Calculated properties

Cu4AuAg3Pt6 [P1]
functional: EAM (force field)
V/N: 14.2 Å³ per atom

IrCuAl [I4mm]
functional: PET-OMat-S (machine-learned potential)
V/N: 13.3 Å³ per atom

Ba8Mg [I4/mmm]
functional: PET-OMat-S (machine-learned potential)
V/N: 57.8 Å³ per atom

CuAg2NTe4 [P-421m]
functional: vdW-DF3-opt1
V/N: 25.4 Å³ per atom

In5GaSb6 [C2]
functional: DFT (r2SCAN)
V/N: 34.1 Å³ per atom

AlBa2 [C2/m]
functional: PET-OMAD-S (machine-learned potential)
V/N: 45.0 Å³ per atom

Pd2RhNi7 [C2]
functional: DFT (PBEsol)
V/N: 11.7 Å³ per atom

AuZnAg2Rh2Y6Mg6 [P-6]
functional: PET-MAD-S 1.6 (machine-learned potential)
V/N: 22.5 Å³ per atom